DFT results

Task: estimate the transition-state theory on rev-vdW-DF2//r²SCAN+rVV10 result for MoOCl4 adsorbed on W(110), with half a layer of O in threefold hollows (2×1) (1.13 nm² cell) (remark: not checked against measurements; a structure isn't fully relaxed; includes a rearrangement of the surface).
Answer: Arrhenius desorption activation energy of the intact molecule at 250 °C 2.36 eV, base-10 logarithm of the rate constant for desorption of the intact molecule in s⁻¹ at 150 °C -9.6, base-10 logarithm of the rate constant for desorption of the intact molecule in s⁻¹ at 250 °C -4.2, base-10 logarithm of the rate constant for desorption of the intact molecule in s⁻¹ at 350 °C -0.5 and base-10 logarithm of the rate constant for desorption of the intact molecule in s⁻¹ at 450 °C 2.1